DFT results

formula  symmetry  case  functional  remark  theoretical band gap [eV]  observed
Cs2CaF4  I4/mmm  -  HSE  -  8.09  -
Zr2NiCu  P2_1/m  (010) slab, slab thickness = 8.3 Å  LDA  -  0.00  -
Hf2CoSn  P2_1/m  (100) slab, slab thickness = 16.3 Å  HSE  -  0.00  -
Sc8Ag4LiMg2Cu  Imm2  -  r²SCAN  -  0.00  -
CsPtF6  R-3m  (11-20) slab, slab thickness = 8.0 Å  HSEsol+SOC  -  0.00  -
Pd2Bi  Cmc2_1  (010) slab, slab thickness = 18.2 Å  HSE03  -  0.00  bulk Pd2Bi (B8_1, P63/mmc): band gap 0 eV (a metal, no gap)
Mo2RuNi  -  (100)-oriented film, t_film ≈ 8 Å, surface ∥ parent {110}_tet  BEEF-vdW  -  0.00  -
Fe2CoNi  R3m  (11-20) slab, slab thickness = 4.9 Å  r2SCAN+rVV10  -  0.00  -
SrMg4  I4/m  (110) surface, 20.3 Å film  HISS  -  0.00  -
AgBiSF2  Cmcm  (100) slab, slab thickness = 7.6 Å  GGA-PBEsol  doubtful: the cells may differ in a second way, such as a distortion that only some of them made, so their differences needn't come from the stated change  2.58  -
CuGe3As4  Pmn2_1  -  HSE  -  0.00  -
Pd2Ni3  Pm  -  HSE  -  0.00  -